- amorphous In-Ga-Zn oxide (In:Ga:Zn = 1:4:1), O atom (bonded to 2 In, 1 Ga and 1 Zn at 1.94 to 2.16 Å), defect-free, quenched sample 4: HSE06 on r2SCAN geometries (remark: such values missed their lab check; a learned potential made the glass) ¹⁷O quadrupole coupling constant (C_Q) 2.14 MHz
- amorphous oxide with a metal composition of In:Ga:Zn = 1:1:2, O atom (bonded to 1 In and 2 Ga; 3.35 Å from the defect) at an O vacancy holding one H (charge -1; as H on metal; the missing O was bonded to 1 Ga and 2 Zn; nearest metals Zn at 1.6 Å, Ga at 1.7 Å, Zn at 2.1 Å, Zn at 3.2 Å and Ga at 3.3 Å): HSE06 on r2SCAN geometries (remark: such values missed their lab check; a learned potential made the glass; it may ionize in a larger cell; metals trap two of the electrons, and in HSE06 such forms are almost never as stable as charge +1) ¹⁷O quadrupole coupling constant (C_Q) 5.95 MHz
- amorphous ternary oxide containing indium and zinc in a mole ratio of 5 to 1, O atom (bonded to 4 In; 3.57 Å from the defect) at interstitial H (charge +1; as a hydroxyl; nearest metals In at 2.6 Å, In at 2.8 Å, In at 2.9 Å, In at 2.9 Å and In at 3.1 Å): LAK on r2SCAN geometries (remark: such values missed their lab check; a learned potential made the glass; the sign means little, as η is near 1) ¹⁷O quadrupole coupling constant (C_Q) 2.05 MHz
- amorphous In2O3, O atom (bonded to 3 In; 2.69 Å from the defect) at an O vacancy with one H 2.5 Å away (charge -1; as H on metal; the missing O was bonded to 3 In; the metals nearest to the vacant site are In at 1.7 Å, In at 2.0 Å, In at 2.5 Å, In at 3.3 Å and In at 4.0 Å): LAK on r2SCAN geometries (remark: such values missed their lab check; a learned potential made the glass; it may ionize in a larger cell; metals trap two of the electrons, and in HSE06 such forms are almost never as stable as charge +1) ¹⁷O quadrupole coupling constant (C_Q) 3.48 MHz
- amorphous oxide with a metal composition of In:Ga:Zn = 1:2:1, O atom (bonded to 3 Ga; 2.43 Å from the defect) at interstitial H (charge +1; as a hydroxyl; nearest metals Ga at 2.5 Å, In at 2.7 Å, In at 3.0 Å, Zn at 3.0 Å and Ga at 3.1 Å): LAK on r2SCAN geometries (remark: such values missed their lab check; a learned potential made the glass) ¹⁷O quadrupole coupling constant (C_Q) 3.70 MHz
- amorphous Ga-Zn oxide (Ga:Zn = 1:5), O atom (neighbours Zn at 1.98 Å (which has 4 O), Zn at 1.98 Å (4 O), Zn at 2.00 Å (4 O), Zn at 2.04 Å (4 O); 2.73 Å from the defect) at an O vacancy holding one H (charge +1; as H on metal; the missing O was bonded to 5 Zn; nearest metals Zn at 1.9 Å, Zn at 2.3 Å, Zn at 2.3 Å, Zn at 2.4 Å and Zn at 2.7 Å): LAK on r2SCAN geometries (remark: such values missed their lab check; a learned potential made the glass) ¹⁷O quadrupole coupling constant (C_Q) -2.94 MHz, quadrupolar asymmetry 0.48
- amorphous ternary oxide containing indium and gallium in a mole ratio of 1 to 5, O atom (bonded to 3 Ga; 3.27 Å from the defect) at interstitial H (charge +1; as a hydroxyl; nearest metals Ga at 2.5 Å, In at 2.6 Å, Ga at 2.6 Å, Ga at 2.7 Å and In at 2.8 Å): LAK on r2SCAN geometries (remark: such values missed their lab check; a learned potential made the glass) ¹⁷O quadrupole coupling constant (C_Q) 4.79 MHz
- amorphous Ga-Zn oxide (Ga:Zn = 2:1), O atom (bonded to 2 Ga and 2 Zn; to 2 Ga and 1 Zn without the defect; 3.00 Å from the defect) at interstitial H (charge -1; as H on metal; nearest metals Ga at 1.6 Å, Ga at 2.7 Å, Zn at 2.8 Å, Zn at 3.0 Å and Ga at 3.0 Å): LAK on r2SCAN geometries (remark: such values missed their lab check; a learned potential made the glass; usually not the lowest form at this charge; includes a lasting rearrangement of the glass) ¹⁷O quadrupole coupling constant (C_Q) -1.92 MHz
- am-InGaZnO4, O atom (bonded to 1 In, 1 Ga and 1 Zn; 3.40 Å from the defect) at an O vacancy with one H 3.5 Å away (charge -1; as H on metal; the missing O was bonded to 3 In and 1 Zn; the metals nearest to the vacant site are Zn at 1.5 Å, Zn at 1.7 Å, Zn at 1.8 Å, Zn at 2.4 Å and Zn at 3.2 Å): r²SCAN (remark: such values missed their lab check; a learned potential made the glass; metals trap two of the electrons, and in HSE06 such forms are almost never as stable as charge +1; includes a lasting rearrangement of the glass) ¹⁷O quadrupole coupling constant (C_Q) 4.58 MHz, quadrupolar asymmetry 0.30
- amorphous In-Zn oxide (In:Zn = 1:2), O atom (bonded to 2 In and 2 Zn; 3.85 Å from the defect) at interstitial H (charge -1; as H on metal; nearest metals Zn at 1.8 Å, In at 1.9 Å, In at 2.3 Å, Zn at 2.8 Å and Zn at 3.2 Å): LAK on r2SCAN geometries (remark: such values missed their lab check; a learned potential made the glass; usually not the lowest form at this charge; includes a lasting rearrangement of the glass) ¹⁷O quadrupole coupling constant (C_Q) -2.45 MHz
- amorphous ternary oxide containing indium and zinc in a mole ratio of 1 to 3, O atom (bonded to 1 In and 3 Zn at 1.95 to 2.12 Å) (the higher in coupling of 2 such), quenched structure 6, no defects: r²SCAN (remark: such values missed their lab check; a learned potential made the glass) ¹⁷O quadrupole coupling constant (C_Q) 3.08 MHz, quadrupolar asymmetry 0.41
- amorphous ternary oxide containing gallium and zinc in a mole ratio of 1 to 2, O atom (bonded to 1 Ga and 3 Zn at 1.88 to 2.17 Å), quenched structure 3, no defects: HSE06 on r2SCAN geometries (remark: such values missed their lab check; a learned potential made the glass) ¹⁷O quadrupole coupling constant (C_Q) 5.09 MHz
- amorphous oxide with a metal composition of In:Ga:Zn = 1:3:2, O atom (bonded to 1 In and 2 Ga; 3.04 Å from the defect) at an O vacancy with one H 2.2 Å away (charge -1; as H on metal; the missing O was bonded to 3 Ga; the metals nearest to the vacant site are Ga at 1.6 Å, Ga at 1.6 Å, Ga at 2.5 Å, Ga at 3.2 Å and Ga at 3.3 Å): LAK on r2SCAN geometries (remark: such values missed their lab check; a learned potential made the glass; metals trap two of the electrons, and in HSE06 such forms are almost never as stable as charge +1) ¹⁷O quadrupole coupling constant (C_Q) 5.57 MHz
- amorphous ternary oxide containing indium and gallium in a mole ratio of 1 to 2, O atom (bonded to 1 In and 2 Ga; 3.84 Å from the defect) at an O vacancy holding two H (charge +2; as one H on metal and a hydroxyl; the missing O was bonded to 2 Ga; nearest metals Ga at 1.8 Å, Ga at 2.0 Å, Ga at 2.7 Å, In at 3.3 Å and In at 3.5 Å): LAK on r2SCAN geometries (remark: such values missed their lab check; a learned potential made the glass) ¹⁷O quadrupole coupling constant (C_Q) 4.94 MHz
- amorphous In-Ga-Zn oxide (In:Ga:Zn = 3:2:1), O atom (bonded to 2 Ga and 1 Zn; to 2 Ga and 2 Zn without the defect; 3.66 Å from the defect) at interstitial H (charge -1; as a hydroxyl; nearest metals Ga at 2.4 Å, In at 2.8 Å, Zn at 2.9 Å, Zn at 3.0 Å and Ga at 3.6 Å): HSE06 on r2SCAN geometries (remark: such values missed their lab check; a learned potential made the glass; it may ionize in a larger cell; metals trap two of the electrons, and in HSE06 such forms are almost never as stable as charge +1; includes a lasting rearrangement of the glass; the sign means little, as η is near 1) ¹⁷O quadrupole coupling constant (C_Q) 3.87 MHz
- amorphous oxide with a metal composition of In:Ga:Zn = 5:1:3, O atom (neighbours Zn at 1.88 Å (which has 3 O), Zn at 2.05 Å (5 O), In at 2.07 Å (4 O); H at 2.26 Å; 2.26 Å from the defect) at an O vacancy with one H 3.8 Å away (charge -1; as H on metal; the missing O was bonded to 1 Ga and 2 Zn; the metals nearest to the vacant site are In at 1.6 Å, In at 1.8 Å, Zn at 1.9 Å, Zn at 3.5 Å and In at 3.6 Å): LAK on r2SCAN geometries (remark: such values missed their lab check; a learned potential made the glass; it may ionize in a larger cell; metals trap two of the electrons, and in HSE06 such forms are almost never as stable as charge +1) ¹⁷O quadrupole coupling constant (C_Q) 4.49 MHz, quadrupolar asymmetry 0.64
- amorphous ternary oxide containing indium and gallium in a mole ratio of 1 to 1, O atom (bonded to 1 In and 2 Ga at 1.85 to 2.19 Å), quenched structure 5, no defects: HSE06 on r2SCAN geometries (remark: such values missed their lab check; a learned potential made the glass) ¹⁷O quadrupole coupling constant (C_Q) 5.65 MHz
- amorphous ternary oxide containing indium and gallium in a mole ratio of 2 to 1, O atom (bonded to 4 In; 3.12 Å from the defect) at interstitial H (charge +1; as a hydroxyl; nearest metals In at 2.6 Å, In at 2.6 Å, In at 2.8 Å, Ga at 2.8 Å and Ga at 3.0 Å): r²SCAN (remark: such values missed their lab check; a learned potential made the glass) ¹⁷O quadrupole coupling constant (C_Q) -2.11 MHz, quadrupolar asymmetry 0.79
- amorphous oxide with a metal composition of In:Ga:Zn = 2:1:3, O atom (bonded to 1 In and 2 Zn; 3.66 Å from the defect) at interstitial H (charge +1; as a hydroxyl; nearest metals Zn at 2.3 Å, Zn at 2.5 Å, Zn at 2.5 Å, Zn at 2.6 Å and Ga at 2.8 Å): r²SCAN (remark: such values missed their lab check; a learned potential made the glass) ¹⁷O quadrupole coupling constant (C_Q) 5.40 MHz, quadrupolar asymmetry 0.48
- amorphous In-Zn oxide (In:Zn = 1:1), O atom (neighbours Zn at 1.90 Å (which has 4 O), Zn at 1.96 Å (3 O), In at 2.05 Å (6 O), Zn at 2.29 Å (4 O); 2.52 Å from the defect) at an O vacancy with one H 2.3 Å away (charge -1; as H on metal; the missing O was bonded to 1 In and 3 Zn; the metals nearest to the vacant site are In at 1.9 Å, Zn at 2.0 Å, Zn at 2.2 Å, Zn at 2.2 Å and In at 3.0 Å): r²SCAN (remark: such values missed their lab check; a learned potential made the glass; it may ionize in a larger cell; metals trap two of the electrons, and in HSE06 such forms are almost never as stable as charge +1) ¹⁷O quadrupole coupling constant (C_Q) 1.89 MHz, quadrupolar asymmetry 0.63
- amorphous ternary oxide containing gallium and zinc in a mole ratio of 5 to 1, O atom (bonded to 2 Ga and 2 Zn; 3.08 Å from the defect) at an O vacancy (charge 0; the missing O was bonded to 3 Ga; nearest metals Ga at 1.2 Å, Ga at 1.7 Å, Ga at 2.6 Å, Ga at 3.1 Å and Ga at 3.1 Å): r²SCAN (remark: such values missed their lab check; a learned potential made the glass; includes a lasting rearrangement of the glass) ¹⁷O quadrupole coupling constant (C_Q) 3.16 MHz, quadrupolar asymmetry 0.17
- amorphous ternary oxide containing gallium and zinc in a mole ratio of 1 to 1, O atom (bonded to 1 Ga and 3 Zn at 1.88 to 2.34 Å), quenched structure 4, no defects: r²SCAN (remark: such values missed their lab check; a learned potential made the glass) ¹⁷O quadrupole coupling constant (C_Q) 2.54 MHz, quadrupolar asymmetry 0.73
- amorphous oxide with a metal composition of In:Ga:Zn = 4:1:1, O atom (bonded to 3 In at 2.04 to 2.18 Å), quenched structure 6, no defects: HSE06 on r2SCAN geometries (remark: such values missed their lab check; a learned potential made the glass) ¹⁷O quadrupole coupling constant (C_Q) 6.10 MHz
- amorphous ternary oxide containing indium and zinc in a mole ratio of 1 to 5, O atom (neighbours Zn at 1.95 Å (which has 4 O), Zn at 1.96 Å (4 O), Zn at 2.17 Å (5 O), In at 2.18 Å (6 O); 3.18 Å from the defect) at an O vacancy holding one H (charge +1; as H on metal; the missing O was bonded to 4 Zn; nearest metals Zn at 1.9 Å, Zn at 2.0 Å, Zn at 2.1 Å, Zn at 3.1 Å and Zn at 3.1 Å): HSE06 on r2SCAN geometries (remark: such values missed their lab check; a learned potential made the glass) ¹⁷O quadrupole coupling constant (C_Q) 5.82 MHz, quadrupolar asymmetry 0.31